Task: estimate the r2SCAN result for LaRhIrGe2 (space group I-4m2).
Answer: volume-normalized absorption cross section of a small nanosphere in water (400–700 nm) 15 μm²/μm³ and volume-normalized absorption cross section of a small nanosphere in water (700–1350 nm) 6.7 μm²/μm³

Q: What does r2SCAN give for MgRh4Ga3 (space group Pmmm)?
A: The ħω_p (intraband, unscreened) is 4.56 eV, the smallest eigenvalue of the unscreened plasma frequency tensor is 4.39 eV, the lowest bulk plasmon energy is 19.28 eV, the solar absorptance at zero transmittance is 46 %, the visible transmittance T_vis at a film thickness of 10 nm is 25 % and the width of the energy range where the principal components of Re ε differ in sign is 0.00 eV.